DFT results

| formula | system | functional | calculated widest DOS gap near the Fermi level E$_{F}$ [eV] | calculated E$_{LUMO}$ − E$_{HOMO}$ [eV] |
|---|---|---|---|---|
| GaSe | sheet, under -1% of biaxial strain in its plane | PBE+D3(BJ) | 2.447 | 2.447 |